DFT results

hydroxylated monoclinic ZrO2(-111), with 4.5 bridging OH per nm², surface Zr atom (bonded to 6 O, and to C of the adsorbate; 1.6 Å below the adsorbate-free surface's top heavy atom) beside intact adsorbed Pt(MeCp)Me3, coverage 0.75 per nm² by HSE06 ΔSCF on r2SCAN+rVV10 geometries (remark: its lab check passed, but had no case like this; less sure for a transition metal in a compound) => Zr 3d5/2 BE shift from the substrate signal -0.29 eV